When the aqueous equilibrium [B(OH)3] + C6H8O7 ⇌ [B(C6H6O7)(OH)(H2O)] + H2O (ligand, in any protonation state: citrate) is calculated with PBE0-D3(BJ)/SMD//B3LYP-D4 with 12 explicit outer waters (remark: not checked against measurements, and ωB97M-V/SMD's mean absolute error on binding constants is 1.8 log units), the common logarithm of the reaction equilibrium constant at 25 °C is 2.3.

We ran r2SCAN-D4/SMD//B3LYP-D4 with 12 explicit outer waters on the aqueous-phase complexation reaction Ti(OH)₄(H₂O)₂ + C₄H₆O₆ ⇌ Ti(C₄H₄O₆)(OH)₂(H₂O)₂ + 2 H₂O (ligand, in any protonation state: L-tartrate) (remark: not checked against measurements, and ωB97M-V/SMD's mean absolute error on binding constants is 1.8 log units) and found that its common logarithm of the reaction equilibrium constant at 25 °C is 10.4.